DFT-r2SCAN run on KEr2CuS4 (Cmcm) finished: incompressibility = 61 GPa
DFT-r2SCAN run on TiNb2MoC4 (P2_1/m, monoclinic) finished: incompressibility = 302 GPa